[r²SCAN+rVV10] ScF3(100) at its fivefold site, reaction Sc(tfac)* + F* + Htfac(g) → Sc(tfac)2* + HF(g) (tfac = trifluoroacetylacetonate) at a top Sc atom (originally bonded to 5 F), 1.62 nm² cell (remark: not checked against measurements; a state may be metastable; includes a rearrangement of the surface): reaction energy of the ligand's uptake = 0.48 eV
[r²SCAN ΔSCF] ordered Hf0.5Zr0.5O2 [Pc, monoclinic], gallium–yttrium defect pair (GaHf–YZr), polar orthorhombic phase, Hf and Zr in alternate (001) planes, charge 0, atom: Y with 8 O at 2.17 to 3.00 Å, part of the defect (remark: such values missed their lab check, which had only other elements): core-level Y 3d binding-energy shift (relative to Y on Hf's site at charge -1) = 0.28 eV, initial-state part of the Y 3d shift (relative to Y on Hf's site at charge -1) = 0.27 eV, final-state (screening) part of the Y 3d shift (relative to Y on Hf's site at charge -1) = 0.01 eV
[PBEsol ΔSCF on r²SCAN+rVV10 geometries] adsorbate-free β-Ga2O3(010), surface Ga atom (bonded to 3 O, and to N of the adsorbate; 0.2 Å below the adsorbate-free surface's top heavy atom; one of 2 alike) beside the adsorbed product of the step Hf(NMe2)4 → Hf(NMe2)3* + NMe2*, coverage 0.73 per nm² (remark: its lab check passed, but had no case like this; the surface is metastable, as it has a lower form; its calibration, in a metal, may not carry over; the product may have lower forms): core-level Ga 2p3/2 binding energy (from the vacuum level of the adsorbate-free surface, calibrated to one measured line) = 1122.98 eV
[G0W0@ωB97X-D3(BJ)//ωB97X-D3(BJ)] gaseous Ta(NtBu)(OH)3, name: (tert-butylimido)trihydroxotantalum (remark: not checked against measurements): binding energy of occupied level 7 (counted from the highest, with levels of like energy grouped) = 13.2 eV, binding energy of occupied level 8 (counted from the highest, with levels of like energy grouped) = 13.9 eV, binding energy of occupied level 9 (counted from the highest, with levels of like energy grouped) = 15.2 eV, binding energy of occupied level 10 (counted from the highest, with levels of like energy grouped) = 15.4 eV, binding energy of occupied level 11 (counted from the highest, with levels of like energy grouped) = 16.8 eV, binding energy of occupied level 12 (counted from the highest, with levels of like energy grouped) = 17.7 eV
[r²SCAN ΔSCF on r²SCAN+rVV10 geometries] bare NiAl(110), C atom (in a molecule with no bond to the surface; bonded to H, 2 C and Ru; one of 8 alike) of intact adsorbed Ru(EtCp)2, coverage 1.08 per nm² (remark: not checked against measurements): initial-state part of the C 1s shift (relative to C bonded to H, 2 C and Ru in gaseous Ru(EtCp)2, a mean over 8 such atoms, after adding the adsorbate-free surface's work function) = 0.56 eV
[rev-vdW-DF2] atomic F on Al–Rh-terminated RhAl(110) in the presence of 5.9 adsorbed Al(CH3) per nm², 1.01 nm² cell (remark: the surface itself rearranges): net Bader charge on the adsorbate = -0.92 e, work function change on adsorption = 0.28 eV, highest harmonic wavenumber of the adsorbate = 508 cm-1
[LAK on r²SCAN geometries] a-GaZnO (Ga:Zn = 1:2), Zn atom (bonded to 4 O at 1.92 to 2.02 Å), defect-free, quenched sample 7 (remark: such values missed their lab check; a learned potential made the glass): quadrupole coupling C_Q of ⁶⁷Zn = 23.0 MHz
[r²SCAN+rVV10//rev-vdW-DF2] CH2CH2I(ads) on I-precovered Rh(111) with an I areal density of 5.0 × 10^14 cm⁻², 1.01 nm² cell (remark: the same calculation in rev-vdW-DF2 missed its lab check on clean surfaces; an adsorbed state may be short-lived; the slab's lower magnetic state isn't used): formation energy (against CH4(g), HI(g) and H2(g)) = 1.68 eV
[r²SCAN] germanium (Ge), carbon–oxygen defect pair (C_Ge–O_i), at the measured lattice, charge 0, Cs symmetry, atom: the defect's O, with 2 Ge as neighbours: bond angle Ge-O-Ge = 140 degrees
[HSE06 on r²SCAN+rVV10 geometries] tetragonal (P42/nmc) HfO2:Sc with Sc at a cation-site fraction of 6.25% and compensating V_O at an O-site fraction of 1.56%, clamped to the polar phase's (111) plane at -2% biaxial strain, in its own lowest orientation, one quasi-random Hf30Sc2O63 cell (remark: the same calculation in r2SCAN+rVV10 missed its lab check; the tetragonal cell is distorted, and is tetragonal only on average): energy relative to the polar Pca21 film = 10.8 meV per formula unit
[r²SCAN-D4//ωB97X-D3(BJ)] gas-phase proton-transfer reaction Rh(CH2CHCH2)3 + CH3CH2OH → Rh(CH2CHCH2)2(CH3CH2O) + CH3CHCH2 (remark: the same calculation in ωB97M-V missed its lab check on transition metals' reaction enthalpies): reaction enthalpy at 298 K = 51.8 kJ/mol
[r²SCAN+rVV10] single magnesium atom on the (110) face of copper: distance to the nearest Cu atom (at its lowest site) = 2.57 Å, height above the clean surface's outermost atom (at its lowest site) = 1.41 Å, Bader charge (at its lowest site) = 1.25 e, magnitude of its Hirshfeld spin moment (at its lowest site) = 0.00 μB
[HSE06 + one-dimensional multiphonon theory] cubic yttrium(III) oxide, substitutional nickel impurity at the yttrium site (NiY), on the Y site with 6 O neighbours at a mean 2.28 Å, net spin 1 μB at charge +2 and 0 μB at charge +1, in a metastable form at charge +2 (remark: the same atoms are lower as another defect; the host also self-traps holes; such values missed their lab check badly, and real capture can be far faster): direct multiphonon capture cross-section at 300 K (hole capture at charge +1) = 7.9e-21 cm², direct multiphonon capture cross-section at 150 K (hole capture at charge +1) = 3.2e-23 cm², direct multiphonon capture cross-section at 450 K (hole capture at charge +1) = 1e-19 cm², direct multiphonon capture coefficient at 300 K (hole capture at charge +1) = 5.4e-14 cm³/s, activation energy of the capture cross-section near 300 K (hole capture at charge +1) = 0.18 eV
[ωB97M-V/SMD//B3LYP-D4] aqueous Si(SiH3)2F-SiH3 + H3O⁺ reaction (acid hydrolysis of the Si–Si bond in a cluster model of silicon), 3 further explicit waters, etchant at 1 mol/L, associative path (remark: this method missed its lab check; a structure keeps a stray imaginary mode; probably too high, as the hydronium must stay beside the bond): Gibbs energy of the intermediate relative to the separated reactants (adduct, 25 °C) = 90.7 kJ/mol
[r²SCAN+rVV10] H2 adsorbed on the fluorinated wurtzite ZnO(10-10) surface with a surface F density of 11.9 nm⁻², coverage 0.75 per nm², intact (remark: the surface is metastable, as it has a lower form): net Bader charge on the adsorbate = 0.01 e, vacuum level shift on adsorption = -0.03 eV
[r²SCAN] H_i point defect near the interface of a-HfO2 on a-In3GaZn2O8, 5.6 Å into the amorphous HfO2 from interface 2, bonded to 1 Hf + 1 O at charge +1, bonded to 2 Hf at charge -1, Fermi level at the VBM of amorphous In3GaZn2O8, against H2 molecules (remark: one site in one model; its depth differs with its charge; not checked against measurements): formation energy (charge -1) = 3.00 eV
[ωB97M-V//r²SCAN+rVV10] ZnF2 in its bulk form [P42/mnm], etch reaction ZnF2(s) + Htfac(g) → ZnF(tfac)(g) + HF(g) (tfac = trifluoroacetylacetonate) (remark: only r2SCAN+rVV10 has a lab check's verdict): overall reaction energy per atom removed = 2.18 eV
[harmonic transition-state theory on RPBE//rev-vdW-DF2] decomposition Al(C2H5)Cl* → AlCl* + C2H5* on CuAl(001) in its η2 phase (Al/Cu-terminated, axes b < c < a): log10 of the forward rate constant in s⁻¹ (200 °C) = 5.6, log10 of the forward rate constant in s⁻¹ (300 °C) = 6.8, log10 of the forward rate constant in s⁻¹ (400 °C) = 7.6, log10 of the backward rate constant in s⁻¹ (300 °C, per site at unit coverages) = 8.3
[optB86b-vdW on r²SCAN geometries] ruthenium monoaluminide (RuAl) [Pm-3m, cubic], vacancy-assisted lanthanum migration, on Al's site, paired with a vacancy of Al, rich limits set by the pure elements or spontaneous vacancies, ignoring other compounds (remark: the same calculation in r2SCAN missed its lab check; a structure wasn't relaxed in its final electronic state; an upper bound; the vacancy wasn't relaxed in its final electronic state; diffusion in real samples may be far faster): activation energy of diffusion with equilibrium vacancies (Ru-rich) = 5.04 eV, activation energy of diffusion with equilibrium vacancies (Al-rich) = 6.30 eV
[HSE06-D3(BJ) on r²SCAN+rVV10 geometries] monolayer SnSSe on monolayer SnS2, S-Sn-Se from the bottom, in the stacking halfway between AbC AbC and AbC BcA, sites lettered from the bottom, anions in capitals, strained to a common lattice (remark: not checked against measurements; sensitive to the layer spacing, which this method didn't relax): energy relative to AbC AbC stacking = 33.44 meV per unit cell
[HSE] tetragonal strontium titanium oxide [I4/mcm, tetragonal], substitutional gold impurity at the titanium site (AuTi), charge -2, spin 1/2, about C1 symmetry, nucleus: Ti with 6 O at 1.82 to 2.07 Å, 3.9 Å from the atom with the most spin (remark: not checked against measurements; this charge is never the stable one; some of the distortion may be the host's own): quadrupole coupling eQVzz/h of ⁴⁷Ti = -23.2 MHz, field-gradient asymmetry η = 0.59
[r²SCAN] near-interface H interstitial in SiO2/Si(001), 1.2 Å into the Si from interface 1, bonded to 2 Si at charge +1, bonded to 1 Si at charge -1 (remark: one site in one model; the same calculation in HSE06 missed its lab check): transition level above valence band of Si (+1/-1) = 0.46 eV
[r²SCAN on r²SCAN+rVV10 geometries] am-Al2O3 with a surface OH concentration of 7.2 per nm², reacted ZrCp(NMe2)3 (turned into C11H24N3Zr (with H from the slab, on O)), coverage 0.45 per nm² (remark: one small patch, and a learned potential made the glass; the surface is metastable, as it has a lower form; other products may be lower): shift of the vacuum level by the adsorbate (relative to the adsorbate-free surface) = -0.65 eV
[LAK with a full core hole on r²SCAN geometries] a-InGaZnO (In:Ga:Zn = 1:4:1), O atom (neighbours Ga at 1.81 Å (which has 4 O), Ga at 1.90 Å (3 O), Ga at 2.04 Å (5 O); 2.89 Å from the defect) at an O vacancy (charge 0; the missing O was bonded to 1 In and 2 Ga; nearest metals Ga at 1.3 Å, Ga at 1.6 Å, In at 2.2 Å, In at 3.4 Å and Ga at 3.4 Å) (remark: such values missed their lab check; a learned potential made the glass): shift of the onset of the O K-edge absorption (relative to the same atom without the defect) = -0.12 eV, shift of the centroid of the O K-edge absorption (relative to the same atom without the defect) = 0.10 eV
[RPBE + harmonic transition-state theory on rescaled r²SCAN geometries and vibrations] molybdenum monophosphide (MoP) [P-6m2, hexagonal], fluorine diffusing interstitially, in the fastest direction, along [001], under 1 bar of F2, as if the solution stayed dilute and no compound formed (remark: not checked against measurements): log10 of the permeability in atoms/(m s) (100 °C) = -30.0, log10 of the permeability in atoms/(m s) (400 °C) = -8.4, log10 of the permeability in atoms/(m s) (800 °C) = 1.7
[r²SCAN molecular dynamics] SiO2(0001) (α-quartz) with 9.7 geminal silanols/nm², post-modified with 4.2 HCl/nm², recoil ejection of H2O from the surface, kick along the outward normal to the group H2O as a whole, which has 1 O-Si bond to the surface and whose O lies 3.30 Å below the highest atom, 1.44 nm² cell at 0 K, one trajectory after a recoil of 7.016 eV (remark: may be off, as the trajectory didn't conserve energy well): force pulling the H2O back (at 197.91 fs) = -0.09 eV/Å, force pulling the H2O back (at 220.92 fs) = -0.21 eV/Å, force pulling the H2O back (at 241.45 fs) = -0.01 eV/Å
[PBEsol on rescaled r²SCAN geometries] CoSi [P213], cleavage on the (100) plane, B20 structure, cut between atomic planes 1.28 Å apart, with Co and Si outermost on both sides (remark: not checked against measurements; may be of another magnetic state): relaxed work of separation (both faces together, in the 1×1 cell) = 4.61 J/m², rigid work of separation (both faces together, unrelaxed) = 4.86 J/m², peak traction (in rigid separation, estimated at r2SCAN's peak opening) = 35.3 GPa
[PBEsol on HSE06 geometries] wurtzite AlN [P63mc], Ge on Al's site next to interstitial H, charge -1, spin 1/2, about Cs symmetry, nucleus: Ge with 1 H at 1.66 Å and 3 N at 2.01 to 2.10 Å, part of the defect and with the most spin (remark: this charge is never the stable one): quadrupole coupling eQVzz/h of ⁷³Ge = 28.1 MHz, net spin on the atom (in its Voronoi cell) = 0.262 electrons
[LAK on r²SCAN geometries] GaSb (space group F-43m) doped with 5.5×10²⁰ cm⁻³ Se occupying 3.12% of the Sb sublattice, periodic array of neutral dopants, at the undoped r2SCAN+rVV10 lattice, no spin-orbit coupling (remark: not checked against measurements): shift of the valence band edge on doping (aligned at the host's cores) = -0.077 eV, spectral weight kept by the valence band edge = 97 %, share of the valence band edge on Se = 1.1 %, shift of the conduction band edge on doping (aligned at the host's cores) = -0.149 eV, spectral weight kept by the conduction band edge = 96 %, share of the conduction band edge on Se = 2.3 %
[PBEsol on r²SCAN geometries] MoC [P-6m2], Sn migration by the vacancy mechanism, on C's site, paired with a vacancy of C (remark: not checked against measurements): solute-vacancy binding energy (positive if they attract) = 0.36 eV
[HSE06-D3(BJ)//r²SCAN+rVV10] bare Cu2O(111), reaction ZnEt2 → ZnEt* + Et* (dissociative adsorption), 1.24 nm² cell (remark: the reference surface relaxed to a lower form): calculated gap of the thin slab with its surface states (before the step) = 2.02 eV, highest occupied level of the slab (before the step, relative to vacuum) = -5.67 eV, lowest unoccupied level of the slab (before the step, relative to vacuum) = -3.65 eV, calculated gap of the thin slab with its surface states (at the transition state) = 2.04 eV, calculated gap of the thin slab with its surface states (with the products adsorbed) = 1.96 eV
[TASK] Si vacancy with added 3 H near the interface of HfO2/SiO2 on Si(001), 3.0 Å into the Si from interface 1, the upper (001) face of Si against SiO2 (remark: one site in one model; the same calculation in HSE06 missed its lab check): transition level above valence band of Si (+1/0) = 0.06 eV, transition level above valence band of Si (0/-1) = 0.85 eV